Computed values

Compound  Space group  System  Functional  Remark  Result
the gas-phase dissociative electron attachment e⁻ + AlMe(dmae) → AlMe + dmae⁻  -  dmae: 2-dimethylaminoethoxo  CCSD(T)//ωB97X-D3(BJ)  not checked against measurements  thermochemical threshold energy at 0 K 2.32 eV
polar orthorhombic ZrO2 (S.G. 29, Pca21), 1.56% O site vacancies, uncompensated  -  epitaxially matched to polar-phase (001) at +2% in-plane biaxial strain, oriented to minimize its own energy, Zr32O63 cell  LDA  not checked against measurements  calculated band gap (counting any defect levels) 1.2 eV
calcium and germanium co-doped zinc blende GaN, 12.5 at.% Ca and 12.5 at.% Ge on the cation sublattice  -  cell and ions relaxed to zero stress, single Ga36Ca6Ge6N48 SQS cell  LDA  not checked against measurements  lattice constant a 4.535 Å
amorphous In-Ga-Zn oxide (In:Ga:Zn = 2:1:3)  -  Zn atom (bonded to 4 O; 2.47 Å from the defect) at an O vacancy (charge 0; the missing O was bonded to 2 In and 2 Zn; nearest metals In at 1.6 Å, Zn at 1.8 Å, In at 2.3 Å, Zn at 2.5 Å and Zn at 3.4 Å)  HSE06 on r2SCAN geometries  such values missed their lab check; a learned potential made the glass  quadrupole coupling C_Q of ⁶⁷Zn 30.2 MHz
amorphous 5:1:3 indium-gallium-zinc oxide  -  O atom (bonded to 1 Ga and 2 Zn; 2.64 Å from the defect) at an O vacancy (charge +2; the missing O was bonded to 2 In and 2 Zn; nearest metals In at 2.3 Å, In at 2.5 Å, Zn at 2.5 Å, Zn at 2.7 Å and Zn at 2.8 Å)  r2SCAN  not checked against measurements; a learned potential made the glass; includes a lasting rearrangement of the glass; without the cell's charged background, about 0.2 eV higher per unit of positive charge; with the core hole its sign may differ  initial-state O 1s binding-energy shift (relative to its element's mean in the defect-free film) 0.49 eV; initial-state O 1s binding-energy shift (relative to the same atom without the defect) 0.40 eV
TaN  Fm-3m  freestanding 3.08-nm-thick (100)-oriented thin film, 14-layer slab at 300 K, current in the [011] direction, from site projections within atomic spheres  r2SCAN  partly reconstructed from the ideal cut  share of the ballistic conductance (layer 7 from the top, Ta/N) 7.3 %
monoclinic HfO2  P21/c  Sn on Hf's site next to interstitial H, net spin 0 μB at charge -1 and 1 μB at charge -2, in a metastable form at charge -2  HSE06  one charge is never the lowest (negative U); the pair isn't bound at some charges; such energies were too low in their lab check  vertical photoionization energy (electron release from charge -2) 1.85 eV
TiSi2  Cmcm  C trapped at a vacancy of Ti, C next to 3 Si and 2 Ti  r2SCAN  -  shortest C-Si distance 1.88 Å; shortest C-Ti distance 2.00 Å; distance of C from the nearest ideal Ti site (an occupied one) 1.78 Å; distance of C from the nearest vacated Ti site 2.8 Å